Ag2CdSiTeS3 [Cm] | a thermal average over PBEsol's bands (fitted to HSE06's, with spin-orbit coupling) | HSE06 conductivity effective mass of electrons 0.210 m₀ | hole transport effective mass m*_σ from HSE06 bands 0.913 m₀
RbNbO3 [P4mm] | a thermal average over PBEsol's bands (fitted to HSE06's) | HSE06 conductivity effective mass of electrons 0.508 m₀
BaMg2P2 [P-3m1] | a thermal average over PBEsol's bands (fitted to HSE06's) | HSE06 conductivity effective mass of electrons 0.412 m₀
ScAlCO [P6_3mc] | a thermal average over PBEsol's bands (fitted to HSE06's) | HSE06 conductivity effective mass of electrons 0.600 m₀
CaBi2O6 [P-31m] | a thermal average over PBEsol's bands (fitted to HSE06's) | HSE06 conductivity effective mass of electrons 0.396 m₀
CdAl2Se4 [Fd-3m] | a thermal average over PBEsol's bands (fitted to HSE06's) | HSE06 conductivity effective mass of electrons 0.128 m₀
ErZnAsO [P4/nmm] | a thermal average over PBEsol's bands (fitted to HSE06's) | HSE06 conductivity effective mass of electrons 0.303 m₀
2H delafossite AgAlO2 | a thermal average over PBEsol's bands (fitted to HSE06's) | HSE06 conductivity effective mass of electrons 0.532 m₀